HSE06-D3(BJ)//r2SCAN+rVV10 gives the reaction Al* + 3 F* + SiH4(g) → Al vacancy + AlHF2(g) + SiH3F(g) at a top Al atom (originally bonded to 3 O and 3 F) on fluorinated α-phase Al2O3(0001) with 15.3 F per square nanometre (cell area 1.37 nm²) (remark: r2SCAN+rVV10 missed its lab check on which materials etch) a total reaction energy per atom removed of 5.05 eV.
DFT-PBEsol predicts that iridium cluster containing 6 atoms on alpha-cristobalite SiO2(101), single silanol density 4.9 per nm² (lowest-energy structure found, unreacted with the surface) (remark: the same calculation in r2SCAN+rVV10 missed its lab check; may include a change of the surface itself; rests on an intact structure that is metastable against reacting with the surface; a cluster reacted with the surface in this method; the flat form isn't level) has an average adatom–adatom binding energy per atom of the cluster, isolated-adatom reference (positive = attractive) of 2.99 eV, an energy required to detach a single atom from the cluster onto the bare surface as an isolated adatom of 4.95 eV, an excess energy per atom relative to the bulk metal of 3.27 eV, a cohesive energy per atom of the adsorbed cluster, including its bonding to the surface, vs. free atoms (positive = bound) of 5.11 eV, a dissociation energy into adsorbed 4-atom and 2-atom clusters of 5.31 eV and a dissociation energy into adsorbed 3-atom and 3-atom clusters of 6.08 eV.
r2SCAN+rVV10 predicts that interstitial C in cristobalite-like GeSe2 (I-42d) (remark: the spin is unsure; a lower state may be missing) has an unpaired electron count at charge +2 of 0.0, an unpaired electron count at charge +1 of 1, an unpaired electron count at charge 0 of 0.0, an unpaired electron count at charge -1 of 1, an unpaired electron count at charge -2 of 0.0 and a μ_C in the PAW sphere at defect charge state q = +1 of 0.01 μB.
transition-state theory on optB88-vdW//r2SCAN+rVV10 gives the reaction Mo(NtBu)2(NMe2)2 → Mo(NtBu)2(NMe2)* + NMe2* (Mo(NtBu)2(NMe2)2 = bis(tert-butylimido)bis(dimethylamido)molybdenum) at a full inhibitor layer of ethanol (bound by EtOH → C2H5O* + ½ H2; 6.7 per nm²) on clean (110) surface of tungsten (surface cell area 1.48 nm², p = 10 Pa) (remark: not checked against measurements; a higher saddle may lie on the way; an unconfirmed saddle; the inhibitors move aside, over an unknown barrier; with estimated vibrations) a log10 of the rate constant from the adsorbed state in s⁻¹ at 250 °C of -30.3.
DLPNO-CCSD(T)/CBS//B3LYP-D4 plus ωB97M-V/SMD solvation gives the reaction H2O + [Si(OH)3(BH3)]⁻ = Si(OH)4 + [BH4]⁻ (aqueous, as written) (1 molar in pure water, molecules treated as undissociated, explicit solvent omitted) (remark: checked against only a few measurements) a reaction Gibbs energy ΔrG at 25 °C of -108.7 kJ/mol.
DFT-r2SCAN predicts that TaLiO3 (R3c) (isostructural with LiNbO3, stretched biaxially to equal strains in the (10-10) plane, thickness free to change) (remark: past the first instability in r2SCAN) has a strain energy at 6% biaxial strain of 60.6 meV atom⁻¹, a strain energy at 8% biaxial strain of 96.8 meV atom⁻¹, a strain energy at 9% biaxial strain of 115.1 meV atom⁻¹ and a strain energy at 10% biaxial strain of 132.9 meV atom⁻¹.
DD-PBE0 on HSE06 geometries gives a substitutional tungsten impurity (WSi) in c-Si (charge 0, spin 1, about Td symmetry, nucleus: Si with 4 Si at 2.36 Å, 3.88 Å from the atom with the most spin, mean of 12 alike) (remark: the isotropic part lacks core polarization) a ²⁹Si isotropic hf coupling (Axx + Ayy + Azz)/3 of -18.8 MHz and an A_dip(²⁹Si) (A∥ = A_iso + 2A_dip) of -1.17 MHz.
rev-vdW-DF2 gives an ordered monolayer of the carboxylic acid C3H6O2 (R-COOH → RCOO* + ½ H2, R = ethyl) on pristine (110) facet of Mo (Γ = 4.77 molecules nm⁻², 1/cell) (remark: this kind of calculation missed its lab check; such changes were mostly too negative; a carboxylate has bent over, and binds through its carbon too) a ΔWF upon coating of -0.93 eV.
rev-vdW-DF2 on r2SCAN+rVV10 geometries gives the reaction Si-H + HF → Si-F + H2 of one molecule with one Si-H bond in hydrogenated amorphous silicon nitride (SiN:H) with 20% H (modelled as Si44N62H26) (at one 1.49 Å bond picked for a low product, with the attacked Si bonded to 1 H and 3 N, and the leaving H to 1 Si) (remark: not checked against measurements; the glass is a bond-switching model) a reactant complex energy with respect to the isolated molecule and the empty glass of -0.07 eV.
transition-state theory on HSE06-D3(BJ)//r2SCAN+rVV10 (no better than guessing on published processes) gives the initial uptake of SiH3(NSi2H6) with no inhibitor on Si(100)-(2×1), with one H on each dimer atom versus amorphous Si3N4 with 4.3 NH2 and 4.3 NH per nm² (10 Pa precursor partial pressure) (remark: r2SCAN+rVV10 missed its lab check on sticking probabilities; first steps on ideal surfaces, not a film's selectivity; one patch of a glass that a learned potential made; the slab has a lower form; this approach missed its lab check on selectivity; uptake on Si3N4 may be too low) a base-10 logarithm of the ratio of uptake rates on H-passivated Si versus Si3N4 at 150 °C of -10.5, a base-10 logarithm of the ratio of uptake rates on H-passivated Si versus Si3N4 at 250 °C of -8.4 and a base-10 logarithm of the ratio of uptake rates on H-passivated Si versus Si3N4 at 350 °C of -7.0.
DD-r2SCAN + one-dimensional multiphonon theory with HSE06 coupling predicts that a beryllium-on-carbon substitution (BeC) in 4H-SiC (C(k) site, total magnetization 2 μ_B (q = 0) and 1 μ_B (q = -1)) (remark: the same atoms are lower as another defect; the spin is unsure; from an extrapolated curve; other routes probably dominate; such values missed their lab check badly, and real capture can be far faster) has an electron trapping cross-section at 300 K, direct multiphonon mechanism, trap charge 0 before capture of 8.3e-22 cm² and a direct nonradiative multiphonon hole capture cross section at T = 300 K, initial charge state -1 of 2.3e-20 cm².
B2GP-PLYP-D3(BJ)//ωB97X-D3(BJ) predicts that gaseous SeOF⁻ (singlet, anion of: fluorooxoselenium) has a singlet–triplet electronic energy gap (ET − ES) of 0.26 eV.
ωB97M-V/C-PCM//B3LYP-D4 gives aqueous Si–O bond cleavage in the low-k SiCOH model cluster Si(CH3)3–OSiH3 by H2O with the assistance of ethylenediamine (microsolvated by 3 extra waters, 1 mol/L etchant, associative route) (remark: this method missed its lab check) a complexation free energy at 25 °C (reactant complex minus separated reactants) of 28.2 kJ/mol, a G(TS1) − G(separated reactants) for Si–O bond formation with H transfer at 25 °C of 91.8 kJ/mol, a G(adduct intermediate) − G(separated reactants) at 25 °C of 84.6 kJ/mol, a Gibbs energy of the Si–O cleavage transition state (TS2) at 25 °C measured from the reactants at infinite separation of 91.3 kJ/mol and a relative Gibbs energy of the post-reaction complex (25 °C, separated reactants as zero) of 35.5 kJ/mol.
transition-state theory on r2SCAN-D4//PBE0-D3(BJ) with Lindemann falloff predicts that the gas-phase reaction Al(C2H5)F2 → AlHF2 + C2H4 (remark: the same calculation in ωB97M-V missed its lab check on main-group rates) has a common logarithm of the gas-phase rate coefficient in s⁻¹ at 300 °C, N2 pressure 100 Pa of -1.2.
B2GP-PLYP-D3(BJ)//ωB97X-D3(BJ) predicts that the gas-phase ion-pair formation e⁻ + GeN → Ge⁻ + N⁺ + e⁻ (parent molecule: germanium mononitride) (remark: not checked against measurements; spin-contaminated) has a 0 K thermochemical threshold energy of 16.66 eV.
scalar-relativistic MP2 gives the Ba + Ba system (two neutral atoms in free space) (state: lowest found, energy reference: free atoms) (remark: not checked against measurements) an interatomic potential at 1.6 Å of 51.52 eV, an interatomic potential at 1.8 Å of 27.35 eV, an interatomic potential at 2 Å of 14.43 eV, an interatomic potential at 2.2 Å of 7.654 eV, an interatomic potential at 2.4 Å of 4.185 eV and an interatomic potential at 2.6 Å of 2.488 eV.
binary-encounter-Bethe (BEB) theory on Hartree-Fock orbitals with an ωB97M-V threshold predicts that gaseous SiH3(OtBu) (name: (tert-butoxy)silane) (remark: not checked against measurements) has a rate coefficient for ionization by electron impact (Maxwell–Boltzmann distribution, k_BT_e = 2 eV) of 2e-16 m³/s, a rate coefficient for ionization by electron impact (Maxwell–Boltzmann distribution, k_BT_e = 3 eV) of 2e-15 m³/s, a rate coefficient for ionization by electron impact (Maxwell–Boltzmann distribution, k_BT_e = 5 eV) of 1.6e-14 m³/s and a rate coefficient for ionization by electron impact (Maxwell–Boltzmann distribution, k_BT_e = 10 eV) of 9.6e-14 m³/s.
r2SCAN+rVV10 gives rutile TiO2 with 1 Al for Ti and 1 interstitial H in 8 formula units (lowest arrangement found, (001) film at -2% biaxial strain, space group P1, the ideal rutile cell's axes a ≤ b) (remark: not checked against measurements) an a-axis lattice constant of 4.430 Å, a unit-cell edge length b of 4.545 Å, a lattice parameter c of 2.980 Å, a cell volume divided by the number of formula units of 30.00 Å3 and a maximum absolute deviation of the lattice angles α, β, γ from 90° of 0.8 deg.
rev-vdW-DF2 predicts that H2 adsorbed on Rh(111) precovered with 2.5 acac per nm² (1.57 nm² cell, acac: acetylacetonate) (remark: this method missed its lab check on clean surfaces) has an adsorption energy (negative values indicate binding) of -0.35 eV.
DFT-r2SCAN gives the (433) twin boundary in MoSi2 with the C11b structure (remark: not checked against measurements) a work of separation, W_sep of 3.08 J/m².
PBEsol on r2SCAN geometries predicts that the model's 2 Hf atoms bonded to six O and one N in the amorphous HfO2 in a stack of a-HfO2/a-SiO2 capacitor with TiN(001) top and bottom electrodes and an extra 1.7 O atoms per nm² (remark: atoms' shifts narrowly missed their lab check; one small model of the interface; the shift's zero is unsure by a few tenths of an eV; the frozen core made Hf's shifts 21% too large in test molecules) has a Hf 4f ΔBE (initial state, mean) vs. the a-HfO2 average at 3–5.5 Å from the metal of -0.18 eV, a Hf 4f ΔBE (initial state, min) vs. the a-HfO2 average at 3–5.5 Å from the metal of -0.41 eV and a highest initial-state Hf 4f chemical shift referenced to the mean peak position in amorphous HfO2 between 3 and 5.5 Å from the metal of 0.06 eV.
ωB97M-V without VV10//ωB97X-D3(BJ) predicts that gaseous GaMe(NHtBu) (name: (tert-butylamido)(methyl)gallium) has a magnitude of the dipole moment of 0.49 D.
PBE0-D3(BJ)/SMD//B3LYP-D4 predicts that Si–Si bond rupture on H₂O attack in aqueous medium (silicon represented by the cluster Si(OH)3–SiH3) (associative mechanism, in pure water, 3 extra water molecules treated explicitly) (remark: this method missed its lab check; the change with temperature is unreliable) has a log₁₀(k_TST/s⁻¹) per bond (pure H₂O, 80 °C) of -2.5 and a log₁₀(k_TST/s⁻¹) per bond (pure H₂O, 160 °C) of -1.3.
B2GP-PLYP-D3(BJ)//ωB97X-D3(BJ) predicts that gaseous PtF5 (name: platinum pentafluoride) (remark: not checked against measurements; spin-contaminated) has an IP_vert of 13.14 eV.